With GGA-PBE, we obtain for SrHgPI (space group Pmm2) (same cell size and shape as SrHgPBr) a minimum optical phonon frequency ω<sub>min</sub> at the Γ point (imaginary modes negative) of 28.85 1/cm.
Calculations on V6PbGe (space group P-6m2) with PET-OMAD-S (machine-learned potential) yield a minimum optical phonon frequency ω<sub>min</sub> at the Γ point (imaginary modes negative) of 68.12 1/cm.
With CHGNet 0.3.0+D3(BJ) (machine-learned potential), we obtain for cubic perovskite KNiF<sub>3</sub> a minimum optical phonon frequency ω<sub>min</sub> at the Γ point (imaginary modes negative) of 118.4 1/cm.
With LDA, we obtain for sinoite (Si<sub>2</sub>N<sub>2</sub>O) (uniaxial strain ε = -2.4% along [100]) a minimum optical phonon frequency ω<sub>min</sub> at the Γ point (imaginary modes negative) of 175.4 1/cm, an ε<sub>∞</sub> (isotropic average) of 3.376 and a n<sub>avg</sub> (long-wavelength limit, mean over directions) of 1.837. When unstrained Si2N2O (sinoite, Cmc21) is measured, the refractive index is 1.74 (at 589 nm, least principal value).
Calculations on IrCuAl<sub>4</sub> (space group P4/mmm) with PET-OMAD-S (machine-learned potential) yield a minimum optical phonon frequency ω<sub>min</sub> at the Γ point (imaginary modes negative) of 105.5 1/cm.
Calculations on Th<sub>2</sub>Si (space group I4/mcm) with PET-MAD-S 1.6 (machine-learned potential) yield a minimum optical phonon frequency ω<sub>min</sub> at the Γ point (imaginary modes negative) of -35.99 1/cm.
Calculations on GeSi<sub>3</sub> (space group Pmc2<sub>1</sub>) with Tersoff (force field) yield a minimum optical phonon frequency ω<sub>min</sub> at the Γ point (imaginary modes negative) of 120.9 1/cm.
With MACE-MPA-0 (machine-learned potential), we obtain for LiNiAl<sub>2</sub> (space group Fm-3m) (under 2 GPa pressure) a minimum optical phonon frequency ω<sub>min</sub> at the Γ point (imaginary modes negative) of 214.9 1/cm.
Calculations on NbZrTiN<sub>3</sub> (space group P3m1) with PET-OMat-S (machine-learned potential) yield a minimum optical phonon frequency ω<sub>min</sub> at the Γ point (imaginary modes negative) of 129.9 1/cm.
With GGA-PBEsol, we obtain for rock-salt SiC (ε<sub>biax</sub> = +3% in the (001) plane, all other strains zero) a minimum optical phonon frequency ω<sub>min</sub> at the Γ point (imaginary modes negative) of 244.5 1/cm.
With MACE-MPA-0 (machine-learned potential), we obtain for ZrSi<sub>7</sub>C<sub>8</sub> (space group P3m1) a minimum optical phonon frequency ω<sub>min</sub> at the Γ point (imaginary modes negative) of -52.81 1/cm.
With GGA-PBE, we obtain for ReO3-type WO<sub>3</sub> (remark: doubtful) a minimum optical phonon frequency ω<sub>min</sub> at the Γ point (imaginary modes negative) of -270.5 1/cm.
Calculations on In<sub>6</sub>As<sub>5</sub>Sb (space group P3m1) with GGA-PBEsol yield a minimum optical phonon frequency ω<sub>min</sub> at the Γ point (imaginary modes negative) of 21.32 1/cm.
Calculations on GaAlAsSb (space group R3m) with MACE-MPA-0 (machine-learned potential) yield a minimum optical phonon frequency ω<sub>min</sub> at the Γ point (imaginary modes negative) of 50.52 1/cm.
Calculations on anti-La2O3-type Mg<sub>3</sub>Sb<sub>2</sub> (under biaxial strain of -2.25% in the (0001) plane) with LDA yield a minimum optical phonon frequency ω<sub>min</sub> at the Γ point (imaginary modes negative) of 80.95 1/cm.
Calculations on Fe<sub>3</sub>Ga<sub>3</sub>N<sub>4</sub>Cl<sub>4</sub> (space group Imm2) with MACE-MPA-0 (machine-learned potential) yield a minimum optical phonon frequency ω<sub>min</sub> at the Γ point (imaginary modes negative) of 60.37 1/cm.
With optB88-vdW, we obtain for NiAs-type PtSn (uniaxial strain ε = -3% along [11-20]) a minimum optical phonon frequency ω<sub>min</sub> at the Γ point (imaginary modes negative) of 62.98 1/cm.
With SevenNet-l3i5+D3(BJ) (machine-learned potential), we obtain for t-Te a minimum optical phonon frequency ω<sub>min</sub> at the Γ point (imaginary modes negative) of 57.99 1/cm.
With CHGNet 0.3.0 (machine-learned potential), we obtain for L12 AuCu<sub>3</sub> (space group Pm-3m) a minimum optical phonon frequency ω<sub>min</sub> at the Γ point (imaginary modes negative) of 85.63 1/cm.
With PBE+D3(BJ), we obtain for Cd<sub>2</sub>SeTe (space group R3m) (under biaxial strain of +1% in the (0001) plane) a minimum optical phonon frequency ω<sub>min</sub> at the Γ point (imaginary modes negative) of 27.94 1/cm.
With MACE-MPA-0 (machine-learned potential), we obtain for HgSO<sub>4</sub> (space group F-43m) a minimum optical phonon frequency ω<sub>min</sub> at the Γ point (imaginary modes negative) of -118.6 1/cm.
With MACE-MPA-0 (machine-learned potential), we obtain for Pb<sub>3</sub>SnNb<sub>2</sub>O<sub>9</sub> (space group P4/mmm) a minimum optical phonon frequency ω<sub>min</sub> at the Γ point (imaginary modes negative) of -66.13 1/cm.
Calculations on wurtzite GaP (under biaxial strain of -0.75% in the (0001) plane) with GGA-PBE yield a minimum optical phonon frequency ω<sub>min</sub> at the Γ point (imaginary modes negative) of 76.67 1/cm and an ε<sub>∞</sub> (isotropic average) of 10.27. In the lab, unstrained GaP (F-43m) shows an electronic permittivity of 9.1 (optical dielectric constant).
Calculations on CaMg<sub>2</sub>Bi<sub>2</sub> (space group P-3m1) with r²SCAN yield a minimum optical phonon frequency ω<sub>min</sub> at the Γ point (imaginary modes negative) of 58.65 1/cm.